Calculated properties

PET-OMAD-S (machine-learned potential) run on K4NaCl5 (R-3m), (11-20) surface, 6.6 Å film finished: surface energy = 0.27 J/m2
LDA run on RbF (Fm-3m) finished: formation energy = -2.85 eV/atom; vs experimental value: formation enthalpy -549.3 kJ/mol (298 K)
GGA-PBE run on Sr2SeS (P4/nmm), neutral vacancy on the strontium sublattice (next to 1 S and 5 Se), 32-atom supercell, elemental reference states finished: formation energy = 6.56 eV
AM05 run on full-Heusler SnCo2V (remark: doubtful) finished: density of states within about 0.4 eV of the Fermi level = 0.994 states/eV per atom, spin polarisation near the Fermi level = 36.67 %
PBE+U run on Ti2ScLuO7 (C2), substitutional vanadium impurity at the titanium site, 16.7% V doping finished: computed widest gap near the Fermi level = 1.736 eV, computed gap between filled and empty levels = 1.523 eV
PET-OMAD-S (machine-learned potential) run on Ru4GeSi3 (R3), neutral Ru vacancy (next to 2 Ge, 6 Ru and 5 Si), 32-atom cell, from the pure elements finished: formation energy = 1.13 eV
PET-OMat-S (machine-learned potential) run on Ni5Pd2 (C2/m), (100) surface, film thickness 8.0 Å finished: surface energy = 2.16 J/m2
MACE-MPA-0 (machine-learned potential) run on CuPt-ordered InGaSb2 (R3m), (11-20) surface, 4.5 Å film finished: surface energy = 0.34 J/m2
PET-OMat-S+D3(BJ) (machine-learned potential) run on AlGaP2 (R3m), neutral aluminum-on-phosphorus antisite (next to 1 Al and 3 Ga), 28-atom supercell, elemental reference states finished: formation energy = 3.40 eV
rVV10 run on GeBi2Sb2Te7 (P3m1) finished: lattice constant a = 4.418 Å, lattice constant c = 24.09 Å
GGA-PBE run on Ge13Si3 (Cm), neutral vacancy on the silicon sublattice (site 3 of 3), 32-atom simulation cell finished: mean outward shift of the defect site's first shell of neighbours = -0.242 Å, largest shift of a host atom = 0.495 Å
GGA-PBEsol run on LiHg3 (P63/mmc), Zn substituting for Li, 1 in 6 (remark: doubtful: it includes the strain energy of another functional's geometry) finished: substitution energy = 1.77 eV
GGA-PBEsol run on Ge3Si (R3m), Al substituting for Si, 1 in 7 finished: lattice constant a = 3.975 Å, lattice constant c = 19.60 Å, mean distance from the doped site to its 4 nearest neighbours = 2.465 Å, change in volume per atom = 0.795 %
HSE06@PBE run on SnPbTe2 (R-3m), (11-20) surface, film thickness 8.9 Å finished: computed band gap = 0.92 eV
LAK run on Zn2HgCdS4 (R3m) (remark: doubtful: it includes the strain energy of another functional's geometry) finished: formation energy = -0.75 eV/atom
GGA-PBE run on alpha-NiS, (10-10) surface, film thickness 5.9 Å (remark: doubtful: it includes the strain energy of another functional's geometry) finished: surface energy = 0.34 J/m2
r²SCAN run on GaSc2N3 (Immm), (010) surface, film thickness 8.9 Å finished: ionization energy = 4.16 eV
r²SCAN run on CaCu5-type Ni5La (remark: doubtful: it includes the strain energy of another functional's geometry) finished: formation energy = -0.25 eV/atom; vs experimental value: formation enthalpy -159 kJ/mol (298 K, aluminium solution calorimetry)
GGA-PBE run on AlCu (P4/mmm), (110) surface, film thickness 6.2 Å finished: work function = 4.42 eV
GGA-PBEsol run on SnTiSr2O6 (I4/m) finished: lattice constant a = 5.585 Å, lattice constant c = 8.030 Å
rev-vdW-DF2 run on MoSeTe (P-3m1), sheet, 2 layers finished: computed band gap = 0.65 eV
GGA-PBEsol run on VTaO4 (Cmmm), (100) surface, film thickness 13.1 Å finished: density of states within about 0.2 eV of the Fermi level = 0.412 states/eV per atom, spin polarisation near the Fermi level = 67.15 %
r²SCAN run on MgCdZn2O4 (Pm) finished: hole mass (harmonic mean over directions) = 0.704 m_e
GGA-PBE run on Si3CGe2 (Imm2), (100) surface, 5.5 Å film finished: work function = 4.90 eV
GGA-PBEsol run on Ba4ZrSnTi2O12 (Pmm2) finished: formation energy = -3.02 eV/atom
LDA run on beta-PtI2 (P21/c), (001) surface, 13.4 Å film finished: ionization energy = 5.98 eV
LDA run on Ni20Mg3B6 (Fm-3m), substitutional platinum impurity at the nickel site (14-fold site), 1/20 substitution (remark: doubtful: it includes the strain energy of another functional's geometry) finished: substitution energy = -0.11 eV
HSE run on CrBr3, ultrathin sheet finished: net magnetic moment = 0.75 μB/atom
PET-OMat-S (machine-learned potential) run on In3YN4 (Cmmm) finished: formation energy = -0.26 eV/atom
LDA run on InN, (10-10) surface, film thickness 6.1 Å (remark: doubtful: it includes the strain energy of another functional's geometry) finished: surface energy = 1.41 J/m2
GGA-PBEsol run on rock-salt MgSe (Fm-3m) finished: computed band gap = 1.52 eV; vs experimental value: MgSe (zincblende, F-43m): band gap 4.0 eV
PBE+rVV10L run on Mn3Na2O7 (P-1), substitutional hydrogen impurity at the oxygen site (site 5 of 7), 1/14 substitution finished: computed widest gap near the Fermi level = 0.508 eV, computed gap between filled and empty levels = 0.227 eV